r2SCAN+rVV10 gives a CuInP2S6-type monolayer of CuBiP2Se6 at the transition state of uniform polarization reversal (the polar form is taken with its dipole pointing up, doped by two symmetric gates, carriers at 300 K, atoms held fixed) (remark: not checked against measurements) an electronic free energy relative to its polar form with 10×10¹³ holes per cm² of 0.49 meV per 10-atom cell, an electronic free energy relative to its polar form with 3×10¹³ holes per cm² of 45.02 meV per 10-atom cell, an electronic free energy relative to its polar form with 1×10¹³ holes per cm² of 63.72 meV per 10-atom cell, an electronic free energy relative to its polar form with no carriers of 74.33 meV per 10-atom cell, an electronic free energy relative to its polar form with 1×10¹³ electrons per cm² of 76.62 meV per 10-atom cell and an electronic free energy relative to its polar form with 3×10¹³ electrons per cm² of 76.61 meV per 10-atom cell.